Computed values

PET-OMat-S (machine-learned potential) gives cubic PtGeTe in #198 an energy of formation of -0.46 eV per atom.
SevenNet-0+D3(BJ) (machine-learned potential) gives monoclinic Sr₂Ag₂ZrSe₄S in #8 an energy of formation of -1.31 eV per atom.
r2SCAN+SOC predicts that C40 niobium disilicide (remark: doubtful: it includes the strain energy of another functional's geometry) has an energy of formation of -0.54 eV per atom. When it is measured, the formation enthalpy is -138 kJ/mol (298 K).
DFT-PBEsol gives monoclinic Co₃Ni₅ in #10 an energy of formation of 0.00 eV per atom.